transition-state theory on HSE06-D3(BJ)//r2SCAN+rVV10 predicts that the reaction C8H11O2Si* + H2 → C8H12O2Si + H* at a full inhibitor layer of trimethoxy(phenyl)silane (bound by SiPh(OMe)3 + H* → SiC8H11O2* + CH4O; 2.1 per nm²) on a-SiO2 (4.1 OH/nm²) (A = 1.45 nm², P = 10 Pa) (remark: r2SCAN+rVV10 missed its lab check on layers' densities and losses; one patch of a glass that a learned potential made; the slab has a lower form) has an Arrhenius activation energy for reaction from the adsorbed state (250 °C) of 2.55 eV, a log10 of the surface reaction rate constant relative to the adsorbed state, k in s⁻¹, T = 250 °C of -15.5, a log10(k_−1/s⁻¹) for the reverse step at 250 °C of -0.5, an EA (Arrhenius) for volatile product desorption at 250 °C of 0.69 eV, a log10 k in s⁻¹ for the product desorption step at 250 °C of 12.3 and a base-10 logarithm of the reactive sticking coefficient, 250 °C of -27.7.
transition-state theory on rev-vdW-DF2//r2SCAN+rVV10 predicts that the reaction HfCp2Me2 → C12H15Hf* + H* (by C-H scission; HfCp2Me2 = bis(cyclopentadienyl)dimethylhafnium) at a full inhibitor layer of pyridine (bound by pyridine → pyridine*; 2.5 per nm²) on clean ruthenium (0001) surface (A = 1.57 nm², P = 10 Pa) (remark: not checked against measurements; the inhibitors move aside, over an unknown barrier; with estimated vibrations) has an Arrhenius activation energy for reaction from the adsorbed state (250 °C) of 1.46 eV, a log10 of the surface reaction rate constant relative to the adsorbed state, k in s⁻¹, T = 250 °C of -3.5, a log10(k_−1/s⁻¹) for the reverse step at 250 °C of 1.2 and a base-10 logarithm of the reactive sticking coefficient, 250 °C of -16.0.